{"formula": "AlCu2InSSe3", "sg": "P1", "case": "(100)-oriented surface", "xc": "r²SCAN", "surface energy [J/m²]": 0.44}
{"formula": "wurtzite CSi", "case": "(10-10)-oriented surface", "xc": "r²SCAN", "surface energy [J/m²]": 2.60, "expt.": "CSi (hexagonal, P63mc): mean surface energy 3 J/m²"}
{"formula": "Fe2Ga4GeNi8Ti", "sg": "P4/mmm", "case": "(201)-oriented surface", "xc": "r²SCAN", "surface energy [J/m²]": 1.91}
{"formula": "CaMgS4Sn", "sg": "Pnma", "case": "(112)-oriented surface", "xc": "r2SCAN+rVV10", "remark": "perhaps lowered by a distortion", "surface energy [J/m²]": 0.65}
{"formula": "GaGeO6SrY", "sg": "Pc", "case": "(111)-oriented surface", "xc": "r2SCAN+rVV10", "surface energy [J/m²]": 1.56}
{"formula": "NO3Ti4", "sg": "Pm-3m", "case": "(100)-oriented surface", "xc": "r²SCAN", "surface energy [J/m²]": 1.06}
{"formula": "AgF4Y", "sg": "Pnma", "case": "(001)-oriented surface", "xc": "r²SCAN", "surface energy [J/m²]": 0.48}
{"formula": "FeGeMn2", "sg": "F-43m", "case": "(331)-oriented surface", "xc": "r²SCAN", "surface energy [J/m²]": 1.67}
{"formula": "Ca2LaMoNO5", "sg": "P2_1", "case": "(102)-oriented surface", "xc": "r²SCAN", "surface energy [J/m²]": 0.99}
{"formula": "Ga6Rh6Sr5", "sg": "Im-3m", "case": "(110)-oriented surface", "xc": "r²SCAN", "surface energy [J/m²]": 1.03}
{"formula": "Ga2La2Ni", "sg": "Cmcm", "case": "(110)-oriented surface, non-spin-polarized", "xc": "r²SCAN", "surface energy [J/m²]": 1.08}
{"formula": "InAl4N5", "sg": "Cmc21", "case": "(510) surface", "xc": "r²SCAN", "surface energy [J/m²]": 2.15}